DFT results

Within DFT-PBEsol, Ca3PClBr2 (#123) is found to have an elastic constant C13 of 12.30 GPa, an elastic constant C33 of 94.77 GPa, an elastic constant C44 of 18.74 GPa, a νH of 0.235, a polycrystalline longitudinal sound velocity of 5.040 km/s and a transverse sound velocity vt of the polycrystalline aggregate of 2.967 km/s.

Na2HI (#123) was studied in DFT-PBEsol, where its elastic constant C13 equals 6.47 GPa, its elastic constant C33 equals 38.55 GPa, its elastic constant C44 equals 7.12 GPa, its median energy of optical transitions equals 6.108 eV, its νH equals 0.253 and its polycrystalline longitudinal sound velocity equals 3.413 km/s.

CuCo3Ti2 (#166) was studied in DFT-PBEsol, where its elastic constant C13 equals 122.2 GPa, its elastic constant C33 equals 278.2 GPa, its elastic constant C44 equals 88.21 GPa, its largest single-site spin moment (m_max) equals 0.520 μ_B, its νH equals 0.295 and its polycrystalline longitudinal sound velocity equals 6.391 km/s.

GaYCl6 (#148) was studied in DFT-PBEsol, where its elastic constant C13 equals 22.07 GPa, its elastic constant C33 equals 62.75 GPa, its elastic constant C44 equals 28.36 GPa, its νH equals 0.218, its polycrystalline longitudinal sound velocity equals 4.042 km/s and its transverse sound velocity vt of the polycrystalline aggregate equals 2.428 km/s.